DFT results

Formula & Symmetry & Case & Theory & Remark & Result & experiment \\
\hline
Janus PtSSe & P3m1 & - & DFT-LDA & - & ⟨vF⟩ 4.149 10⁵ m/s & - \\
WSSe & P-3m1 & sheet, 4 layers & vdW-DF-cx & - & electron affinity 4.48 eV & - \\
CsCl-type CsBr & Pm-3m & (110) surface, 9.0 Å film & DFT (PBEsol) & - & valence band maximum below the vacuum level 5.19 eV & CsBr (Pm-3m): ionisation energy = 7.29 eV (photoelectric threshold) \\
spinel LiTi2O4 & - & boron incorporated on the oxygen sublattice, 12.5% B & PBE+D2 & - & density of electronic states g(E) within roughly 0.4 eV on either side of the Fermi level 0.329 states/eV per atom & - \\
AgSe(110) & F-43m & 12.4 Å film & DFT (PBE) & - & work function φ 5.82 eV & - \\
Heusler TiFe2Sn & - & neutral titanium-site vacancy, 32-atom cell & DFT (PBE) & doubtful: the moment doesn't fit the electron count, so bands are partly filled on this k-mesh & total magnetization of the cell 3.778 Bohr magnetons; largest local spin magnetic moment μ_spin 0.584 Bohr magnetons & - \\
cubic BaSnO3 & Pm-3m & - & HSE06@PBE & - & calculated widest band gap in the vicinity of the Fermi level 2.502 eV; calculated gap between the highest occupied and lowest unoccupied levels 2.502 eV & band gap = 3.1 eV (perovskite) \\
InB3P2Sb2 & R3m & (11-20) surface, 5.6 Å film & r2SCAN meta-GGA & - & ⟨dNN⟩ 2.114 Å; slab thickness d between the centres of the outermost atoms 4.572 Å; smallest interatomic separation 1.876 Å & - \\
Mo3ReS8 & Pmm2 & arsenic incorporated on the sulfur sublattice (site 3 of 4), 12.5% As & DFT-LDA & - & density of electronic states g(E) within roughly 0.4 eV on either side of the Fermi level 0.023 states/eV per atom & - \\
Ge3Si3N8 & P-6 & neutral Si-on-Ge antisite, 28-atom cell & HSE06@PBE & - & calculated widest band gap in the vicinity of the Fermi level 4.602 eV; calculated gap between the highest occupied and lowest unoccupied levels 4.602 eV & - \\
SiC & C2 & neutral silicon-on-carbon antisite (site 3 of 3), 30-atom cell, C-rich & r2SCAN meta-GGA & doubtful: it includes the strain energy of another functional's geometry & formation enthalpy -1.07 eV & - \\
IrCoCdSi & P4mm & - & PET-OMat-S (machine-learned potential) & - & V/N 14.0 Å³ per atom & - \\
HfZr2TiO8 & I-4 & Fe substituting for Ti, 1 in 4 & r2SCAN meta-GGA & - & unit cell dimension a 5.019 Å; cell parameter along the c axis 10.44 Å; doped-site bond distance d_avg, averaged over the 4 nearest neighbours 1.775 Å; per-atom volume change ΔV/V0 -0.291 % & - \\
Ir2NiSi6 & Immm & - & PET-OMat-S (machine-learned potential) & - & V/N 14.8 Å³ per atom & - \\
TaP & I41md & (110) surface, 5.9 Å film & PET-OMAD-S (machine-learned potential) & - & specific surface energy 2.58 J/m^2 & - \\
ordered HfS1.5Se0.5 & P3m1 & neutral selenium-site vacancy, 24-atom cell & DFT (PBE) & doubtful: the moment doesn't fit the electron count, so bands are partly filled on this k-mesh & total magnetization of the cell 1.147 Bohr magnetons; largest local spin magnetic moment μ_spin 0.351 Bohr magnetons & - \\
BPS2O2 & C2 & - & DFT (PBEsol) & doubtful: the cell and its end members may not have kept one structure & BPO4–BPS4 mixing energy (I-4 endmembers as reference) 146.9 meV per atom & - \\
Bi2InSbS2Te4 & Pm & nanosheet, 3 layers & PBE+D3(BJ) & - & calculated band gap 0.40 eV & - \\
orthorhombic AgF2 & - & nanosheet, 1 layer & r2SCAN+rVV10 & - & density of electronic states g(E) within roughly 0.2 eV on either side of the Fermi level 0.773 states/eV per atom & - \\
HfFe6Ge6 & P6/mmm & (10-11) surface, 3.8 Å film & DFT (PBEsol) & not the ground state & ⟨dNN⟩ 2.371 Å; slab thickness d between the centres of the outermost atoms 4.465 Å; smallest interatomic separation 2.304 Å & - \\
InGaPAs & P3m1 & cadmium incorporated on the indium sublattice (next to 3 As and 1 P), 1 in 8 & MACE-MPA-0 (machine-learned potential) & - & substitution energy E_sub 0.34 eV & - \\
low-pressure Mg3BN3 & - & zinc incorporated on the boron sublattice, 1 in 8 & DFT (PBE) & - & total magnetization of the cell 1 Bohr magnetons; largest local spin magnetic moment μ_spin 0.110 Bohr magnetons & - \\
ordered InAs0.5Sb0.5(11-20) & P3m1 & 8.9 Å film & DFT-LDA & - & valence band maximum below the vacuum level 5.04 eV & - \\
Li2TaNbO6 & R3 & neutral niobium-site vacancy, 40-atom cell, from the pure elements & DFT (PBEsol) & - & formation enthalpy 17.84 eV & - \\
HfO2 & P-3m1 & sheet, 3 layers & DFT-LDA & - & cleaving energy 0.10 J/m^2 & - \\
Bi3SbTe6 & Cm & - & PBE0 & - & calculated widest band gap in the vicinity of the Fermi level 1.311 eV; calculated gap between the highest occupied and lowest unoccupied levels 1.311 eV & - \\
Hf2ZrCN2 & P-3m1 & neutral zirconium-site vacancy, 24-atom cell & r2SCAN meta-GGA & - & density of electronic states g(E) within roughly 0.4 eV on either side of the Fermi level 0.167 states/eV per atom & - \\
In4AlGa3S4Se4 & Pm & - & PBE+rVV10L & doubtful: it includes the strain energy of another functional's geometry & enthalpy of formation -0.57 eV/atom & - \\
SnSi2 & I4/mmm & neutral Sn vacancy, 27-atom cell & DFT (PBEsol) & - & average nearest-neighbor outward relaxation at the defect site -0.070 Å; maximum change in position of a host atom 0.160 Å & - \\
GeSi2N4 & Pm & neutral germanium-site vacancy (site 1 of 2), 28-atom cell & mBJ & - & calculated gap between the highest occupied and lowest unoccupied levels 1.559 eV & - \\
AlB2-type MgB2 & P6/mmm & O substituting for B, 1 in 16 & PBE+D3(BJ) & doubtful: it includes the strain energy of another functional's geometry & substitution energy E_sub -1.12 eV & - \\
corundum-type In2O3(0001) & - & 14.6 Å film & revPBE & doubtful: it includes the strain energy of another functional's geometry & specific surface energy 0.98 J/m^2 & - \\